Computed values

compound & symmetry & theory & remark & net magnetic moment μ [μ_B/atom] \\
\hline
Ir$_3$BSb & P1 & r2SCAN+rVV10 & - & 0.00 \\
ScB2C2 & Pbam & r²SCAN & - & 0.00 \\
ordered HfNbMn$_3$Ga$_{0.5}$Al$_{0.5}$ & P$\bar{3}$m1 & r²SCAN & - & 0.00 \\
Lu3InC & Pm-3m & GGA-PBEsol & - & 0.00 \\
InAlS3 & P61 & r²SCAN & - & 0.00 \\
RaMn$_2$N$_2$ & I4/m & r²SCAN & - & 0.00 \\
Cr$_4$Ti$_5$Si$_3$O$_{20}$ & C2 & r2SCAN+U & - & 0.00 \\
NdHfAl2 & R3m & r²SCAN & 4f moments left out & 0.00 \\
Ag3InGeO5 & P-1 & r²SCAN & - & 0.00 \\
AlNbMoO7 & P213 & HSE06+D3 & - & 0.00 \\
NbMnP & Pnma & GGA-PBEsol & the magnetic order is undecided & 0.31 \\
MnOs4Ga & P-3m1 & r²SCAN & - & 0.00 \\
AcAg$_3$Sc$_2$O$_6$ & P6$_3$/mcm & r²SCAN & - & 0.00 \\
V3Fe3Sn4 & R3m & r²SCAN & the magnetic order is undecided & 0.00 \\
Zr$_3$PtB$_3$ & P2/m & r²SCAN & the magnetic order is undecided & 0.01 \\
Cs$_4$Pb$_8$Sn & I4mm & r2SCAN+rVV10 & - & 0.00 \\
FeGaB & Cmcm & r²SCAN & the magnetic order is undecided & 0.63 \\
Ni$_2$Ga$_2$O$_5$ & P2 & r2SCAN+U & - & 0.00 \\
Ti5Ge & P-1 & r²SCAN & - & 0.02 \\
epsilon-bismuth(III) oxide & - & r2SCAN+rVV10 & - & 0.00 \\
CuScO & P$\bar{1}$ & r²SCAN & - & 0.00 \\
wurtzite aluminum arsenide & P6$_3$mc & r²SCAN & - & 0.00 \\
HfNbCu2 & R3m & r²SCAN & - & 0.00 \\
Cs$_2$CoN & I4/mcm & r²SCAN & - & 0.24 \\
Ca2La2NiTi2N6 & I4/mmm & r²SCAN & - & 0.00 \\
Zr2Te5 & P63/mmc & r2SCAN+rVV10 & - & 0.00 \\
Ti$_2$SnO$_5$ & P$\bar{1}$ & r2SCAN+rVV10 & - & 0.00 \\
CdI2-type nickel dioxide & - & r2SCAN+U & - & 0.00 \\
B4AsP3 & P-43m & r2SCAN+rVV10 & - & 0.00 \\
NbC$_8$ & P6/mmm & r²SCAN & - & 0.21 \\
G-phase MnAl$_{12}$ & - & r²SCAN & - & 0.00 \\
BaMgSn2Se6 & C2/m & r²SCAN & - & 0.00 \\